{"formula": "a-InGaZnO4 (cooling rate 270 K/ps)", "case": "O atom (bonded to 1 In, 1 Ga and 1 Zn; 3.69 Å from the defect) at an O vacancy holding one H (charge +1; as H on metal; the missing O was bonded to 1 In, 1 Ga and 2 Zn; nearest metals Ga at 1.9 Å, Zn at 2.0 Å, In at 2.1 Å, Zn at 2.6 Å and Ga at 3.5 Å)", "xc": "HSE06 on r2SCAN geometries", "remark": "such values missed their lab check; a learned potential made the glass", "oxygen-17 quadrupolar coupling C_Q [MHz]": 5.31}